Calculated properties

When the reaction H(surface) + 1/2 F2(g) → F(surface) + 1/2 H2(g) on H-terminated Si(110) (one H per top Si atom) with 7.2 H per nm² replaced by F (1.25 nm² surface cell) is calculated with rev-vdW-DF2//r²SCAN+rVV10 (remark: r2SCAN+rVV10 missed its lab check on metals), the mean energy of reaction for building up this coverage from zero is -3.65 eV.
We ran rev-vdW-DF2//r²SCAN+rVV10 on the reaction Sc(acac)2* + Hacac(g) → Sc(acac)3* + H* (on O) at a top Sc atom (originally bonded to 5 O) on bare bixbyite Sc2O3(111) (1.67 nm² cell) (remark: not checked against measurements; a state may be metastable; the last uptake includes an O atom's return to its site) and found that its ΔE_rxn for the ligand-uptake step is -0.64 eV.
We ran rev-vdW-DF2 on adsorbed SiH₂F₂ on Mo(110) (remark: some starts fell apart, so it may be short-lived) and found that its change in zero-point energy upon adsorption is -0.05 eV, its total net Bader charge summed over the adsorbate atoms is -0.76 e, its work function shift on adsorption at 1 adsorbate per 1.12 nm² is 0.35 eV and its highest unscaled harmonic adsorbate frequency ω_max is 1576 1/cm.
We ran r²SCAN+rVV10 on a vacuum-separated HfO₂ (100) slab containing 8 cation planes and constructed from the non-centrosymmetric orthorhombic structure (space group Pca2_1) (top and bottom surfaces each losing 2 O per 25 Å² cell and gaining 2 F per O lost, polar direction c) (remark: not checked against measurements) and found that its average bond length of surface F bonded to 1 cation is 1.90 Å, its ⟨q_Bader⟩ for surface F coordinated by 1 cation is -0.66 e, its average metal–fluorine bond distance for surface F bonded to 2 cations is 2.09 Å, its ⟨q_Bader⟩ of surface F_2c is -0.73 e, its average metal–oxygen bond distance for surface O bonded to 3 cations is 2.11 Å and its ⟨q_Bader⟩ of surface O_3c is -1.32 e.
When SiHFCl₂ → SiFCl₂ + H (gas phase) is calculated with ωB97M-V//ωB97X-D3(BJ) (remark: not checked against measurements), the bond dissociation energy (BDE) at 0 K is 4.04 eV.
When the reaction [C2F3O2]* + Mo(CO)6 → [C2F3O2]Mo(CO)5* + CO at a full inhibitor layer of CF3COOH (bound by CF3COOH + OH* → C2O2F3* + H2O; 3.4 per nm²) on amorphous SiO₂ with 4.1 OH/nm² (10 Pa gas pressure, 1.45 nm² cell) is calculated with transition-state theory on ωB97M-V//r²SCAN+rVV10 (remark: not checked against measurements; an unconfirmed saddle; one patch of a glass that a learned potential made; the slab has a lower form; with estimated vibrations), the log10 of the site-normalized net reaction rate in s⁻¹ at 150 °C, with competing channels neglected is -9.6, the log10 of the site-normalized net reaction rate in s⁻¹ at 250 °C, with competing channels neglected is -7.7 and the log10 of the site-normalized net reaction rate in s⁻¹ at 350 °C, with competing channels neglected is -6.4.
When the reaction Si-O + H2O → Si-OH + H-O of one molecule with one Si-O bond in non-crystalline Na₂Si₂O₅ (at one 1.57 Å bond of the attacked SiO4 unit, selected for low transition-state energy, the leaving O bound to 1 Si and 3 Na at 119°, 119° and 120° from the bond) is calculated with PBE0-D3(BJ) on r²SCAN+rVV10 geometries (remark: a learned potential made the glass; the attacked bond doesn't fully break), the calculated E_LUMO − E_HOMO at Γ for the TS cell is 5.93 eV and the calculated Γ-point band gap of the product supercell is 6.03 eV.
We ran B2GP-PLYP-D3(BJ)//ωB97X-D3(BJ) on gaseous NiCp2 (name: bis(cyclopentadienyl)nickel) (remark: this method's mean absolute error is over its lab check's limit; spin-contaminated; a structure keeps a stray imaginary mode) and found that its adiabatic ionization energy is 6.50 eV.